Simulation summary

Formula, Symmetry, System, Method, Density of electronic states g(E) within roughly 0.2 eV on either side of the Fermi level [states/eV per atom], Strain energy per atom [meV per atom], "σ (uniaxial, tension positive) [GPa]"
BaAl4, I4/mmm, under uniaxial strain of -0.75% in the [001] direction, DFT-r2SCAN, 0.262, 0.452, -0.730